First-principles data

SevenNet-l3i5 (machine-learned potential) gives Ti6W5Ru (Immm) an atomic volume of 15.8 Å3/atom.
mBEEF gives Pt4Cu3Ag2 (Imm2) a DOS within ~0.2 eV of E_F of 0.704 states/eV per atom.